DFT results

## isolated slab with 5 metal-atom layers built from bulk P21/c ZrO2 in the (111) orientation, at -1.5% biaxial strain, bare
r2SCAN+rVV10 results
remark: not checked against measurements
spacing between cation layers 1 and 2 (counted from the surface, mean of both faces): 2.874 Å
spacing between cation layers 2 and 3 (counted from the surface, mean of both faces): 2.884 Å

## dissociation of adsorbed CNH2 into adsorbed NH2 and adsorbed atomic carbon on the Si-terminated (111) surface of C54 TiSi2
optB88-vdW//rev-vdW-DF2 results
remark: the same calculation in rev-vdW-DF2 missed its lab check
activation barrier from the adsorbed reactant: 0.46 eV